DFT results

Compound	Symmetry	System	Functional	Remark	Net magnetic moment [μB/atom]
Ba1 F4 Mn1	Cmc2$_{1}$	(010) facet, 7.5 Å thick film	hybrid DFT (HSE06)	not the ground state	0.83
Ge1 Mn1 Pt1	P$\bar{6}$m2	(11$\bar{2}$0) facet, 8.5 Å thick film	MS-B86bl	-	1.34
Ni1 O4 Rb4	C2/m	(010) facet, 12.7 Å thick film	DFT (PBEsol)	-	0.22
Mn1 O6 Sr1 Te1	P312	(11$\bar{2}$0) facet, 7.6 Å thick film	HSE12	-	0.33
Ag2 Au1 C3 Ni9	P$\bar{3}$m1	-	optPBE-vdW	-	0.13
Te2 V1	R3m	2D slab, layer count 1	HSE06+D3(BJ)	-	0.33
Fe1 Rh4 Sn2 Zn1	P4/mmm	-	BEEF-vdW	-	0.49
Bi1 O2 Pr2	I4/mmm	(101) facet, 7.6 Å thick film	DFT (PBEsol)	doubtful	0.79
Mn1 Nb1 Ru1 Ti1	F$\bar{4}$3m	(110) facet, 4.3 Å thick film	DFT (r2SCAN)	doubtful	0.72
RuFeIr3	C2/m	(100) surface, 9.7 Å film	DFT (LDA)	-	0.43
O2 Sn1 V1	R$\bar{3}$m	(11$\bar{2}$0) facet, 7.6 Å thick film	DFT (r2SCAN)	-	0.38
Co2 Ni1	I4$_{1}$/amd	(001) facet, 5.2 Å thick film	DFT (r2SCAN)	doubtful	1.53
Fe2CoNi	Pmmm	(110) surface, 8.1 Å film	vdW-DF2	-	1.88
F1 Mn1 O3 Sr2	P4/nmm	(100) facet, 9.5 Å thick film	DFT (r2SCAN)	not the ground state	0.57
Ge2 Mn1 Rh1 Sr1	I$\bar{4}$m2	(100) facet, 8.2 Å thick film	DFT (r2SCAN)	-	0.67
Al1 Mn2 Ti1	Fm$\bar{3}$m	(110) facet, 10.4 Å thick film	DFT (PBEsol)	doubtful	0.84